Compound  Symmetry  Theory  POP share of the total hole scattering rate at 600 K (pure crystal) [%]  Best-to-worst-axis S²σ ratio at 600 K from AMSET, at the hole concentration that maximises the best-axis S²σ  Maximum p-type power factor along the best axis at 600 K from AMSET [μW/(cm K²)]  AMSET-predicted p-type electrical conductivity at a carrier density of 10¹⁹ cm⁻³ and T = 600 K [S/cm]  AMSET carrier mobility at a p-type doping level of 10¹⁹ cm⁻³ and T = 600 K [cm2/V·s]
CdGa4As4S  R3m  AMSET without the carriers' screening of phonons (r²SCAN's bands fitted to HSE06's, with spin-orbit coupling)  90  4.8  17.5  67  42
BaIn2Sb4  Pnma  AMSET without the carriers' screening of phonons (r²SCAN's bands fitted to HSE06's, with spin-orbit coupling)  99  83.3  18.4  65  41
Ag2ZnSiO4  Pc  AMSET without the carriers' screening of phonons (r²SCAN's bands fitted to HSE06's, with spin-orbit coupling)  84  3.9  2.9  0.00  0.0
Ag2AlBS4  I-4  AMSET without the carriers' screening of phonons (r²SCAN's bands fitted to HSE06's, with spin-orbit coupling)  89  5.5  14.4  7  4
half-Heusler TaRhSn  -  AMSET without the carriers' screening of phonons (r²SCAN's bands fitted to HSE06's, with spin-orbit coupling)  84  1.0  69.6  21  13
perovskite BiRhO3  -  AMSET without the carriers' screening of phonons (r²SCAN's bands fitted to HSE06's, with spin-orbit coupling)  97  1.5  10.0  3  2
chalcopyrite CuAlSe2  I-42d  AMSET without the carriers' screening of phonons (r²SCAN's bands fitted to HSE06's, with spin-orbit coupling)  98  1.2  18.5  20  12
ruthenium diselenide  Pa-3  AMSET without the carriers' screening of phonons (r²SCAN's bands fitted to HSE06's, with spin-orbit coupling)  95  1.0  73.3  10  6
SrBi2Te4  R-3m  AMSET without the carriers' screening of phonons (r²SCAN's bands fitted to HSE06's, with spin-orbit coupling)  95  8.6  3.3  68  25
ordered Cd0.5Zn0.5Te0.5Se0.5  R3m  AMSET without the carriers' screening of phonons (r²SCAN's bands fitted to HSE06's, with spin-orbit coupling)  95  1.9  10.9  39  24
CsLaTe2  R-3m  AMSET without the carriers' screening of phonons (r²SCAN's bands fitted to HSE06's, with spin-orbit coupling)  97  3.0  2.8  9  6
CdBe2Se3  Fdd2  AMSET without the carriers' screening of phonons (r²SCAN's bands fitted to HSE06's, with spin-orbit coupling)  97  2.7  8.9  19  12
In2Te2S  Imm2  AMSET without the carriers' screening of phonons (r²SCAN's bands fitted to HSE06's, with spin-orbit coupling)  93  1.6  10.2  20  13
silver metagermanate  P2_12_12_1  AMSET without the carriers' screening of phonons (r²SCAN's bands fitted to HSE06's, with spin-orbit coupling)  85  3.2  1.8  1  1
RbK2Ag3P2  R-3m  AMSET without the carriers' screening of phonons (r²SCAN's bands fitted to HSE06's, with spin-orbit coupling)  96  1.7  8.6  10  6
orthorhombic InS  Pnnm  AMSET without the carriers' screening of phonons (r²SCAN's bands fitted to HSE06's, with spin-orbit coupling)  95  3.6  9.6  34  21
HfGeTe4  Cmc2_1  AMSET without the carriers' screening of phonons (r²SCAN's bands fitted to HSE06's, with spin-orbit coupling)  93  52.8  43.8  81  50
rock-salt strontium selenide  -  AMSET without the carriers' screening of phonons (r²SCAN's bands fitted to HSE06's, with spin-orbit coupling)  98  1.0  4.0  9  6
RhTaO4  I4_1md  AMSET without the carriers' screening of phonons (r²SCAN's bands fitted to HSE06's, with spin-orbit coupling)  98  1.2  4.3  4  3
CuHg2AlS4  I-4  AMSET without the carriers' screening of phonons (r²SCAN's bands fitted to HSE06's, with spin-orbit coupling)  97  1.1  12.3  7  4
ZnGaPS  R3m  AMSET without the carriers' screening of phonons (r²SCAN's bands fitted to HSE06's, with spin-orbit coupling)  93  3.9  22.5  39  24
wurtzite-derived Zn2PN3  -  AMSET without the carriers' screening of phonons (r²SCAN's bands fitted to HSE06's, with spin-orbit coupling)  96  2.3  18.3  13  8
Bi4In2Se9  P-3c1  AMSET without the carriers' screening of phonons (r²SCAN's bands fitted to HSE06's, with spin-orbit coupling)  98  1.2  3.9  23  14
ordered Cd0.5Zn0.5Se0.5S0.5  R3m  AMSET without the carriers' screening of phonons (r²SCAN's bands fitted to HSE06's, with spin-orbit coupling)  94  12.7  7.6  18  11